Computed values

D03-ordered triiron aluminide by PBE → net magnetic moment 1.62 μB per atom [expt.: saturation moment per atom = 1.3 μB]
HfZr3C3N (R3m) by r2SCAN → density of states within about 0.2 eV of the Fermi level 0.157 states/eV per atom
CoMnNi (No. 107) by MACE-MPA-0 (machine-learned potential) → elastic constant C44 126.8 GPa, Poisson's ratio (Hill average) 0.187, longitudinal speed of sound in a polycrystal 5.079 km/s, transverse speed of sound in a polycrystal 3.151 km/s, elastic Debye temperature 461.9 K
tantalum pentoxide (No. 55), under biaxial strain of +2.4% in the (010) plane, other dimensions fixed by LDA → theoretical band gap 2.83 eV [expt.: unstrained Ta2O5 (phase not stated): band gap = 4.0 eV (approximate)]
cubic strontium titanate (No. 221), ε = +2% along [001], all other strain components zero by PBE → mean distance to the nearest neighbour 2.142 Å, shortest distance from Ti to its first shell of neighbours 1.971 Å, longest distance from Ti to its first shell of neighbours 2.011 Å
TeMoO6 (P4/mbm) by PBEsol → theoretical smallest direct gap 0.323 eV
CoPd2Ni (P4/mmm) by EAM (force field) → volume 13.2 Å³ per atom
ordered FeGa0.6Al0.4 (No. 12) by PBE → net magnetic moment 0.87 μB per atom